Simulation summary

## Th2Co2In (Cmmm, no. 65)
DFT-r2SCAN results
shear modulus: 35 GPa
Young's modulus: 95 GPa

## CaSi4O9 (C2, no. 5)
DFT-r2SCAN results
shear modulus: 88 GPa
Young's modulus: 221 GPa

## InBH4 (F-43m, no. 216)
r2SCAN+rVV10 results
shear modulus: 7 GPa
Young's modulus: 18 GPa

## Mo5TcGe6Si6 (P2/c, no. 13)
DFT-r2SCAN results
shear modulus: 138 GPa
Young's modulus: 331 GPa